Y4Zn2SnSiN8 (Cm, no. 8) was studied in PET-OMat-S+D3(BJ) (machine-learned potential) (remark: doubtful: the cell and its end members may not have kept one structure), where its excess enthalpy over a mechanical mixture of Pm Y2ZnSnN4 and Pm Y2ZnSiN4 equals -5.215 meV/atom.